monoclinic Ni3PtTe8 (space group No. 12) by r2SCAN+rVV10 => C11 54.3 GPa, C12 29.7 GPa, C13 30.5 GPa, C22 147 GPa, C23 46.0 GPa, C33 148 GPa
Y2MgS4 (space group Cmc21) by DFT-r2SCAN => C44 42.2 GPa, C55 23.5 GPa, C66 41.1 GPa
CdZnGe2As4 (space group I-4) by DFT-r2SCAN => C11 99.7 GPa, C12 47.5 GPa, C13 49.4 GPa, C33 94.8 GPa, C44 48.5 GPa, C66 46.6 GPa
monoclinic Au2SbS2 (space group No. 12) by r2SCAN+rVV10 => C46 -4.6 GPa
LuSi (space group Cmcm) by DFT-r2SCAN => C11 180 GPa, C12 43.2 GPa, C13 77.2 GPa, C22 235 GPa, C23 28.1 GPa, C33 205 GPa
monoclinic MgSiSe3 (space group No. 14) by r2SCAN+rVV10 => C46 2.4 GPa
Nb3Fe4B7 (space group Cmcm) by DFT-r2SCAN => C11 452 GPa, C12 170 GPa, C13 170 GPa, C22 534 GPa, C23 128 GPa, C33 537 GPa
triclinic CeHf7O16 (space group No. 1) by DFT-r2SCAN => C11 362 GPa, C12 176 GPa, C13 123 GPa, C22 346 GPa, C23 130 GPa, C33 349 GPa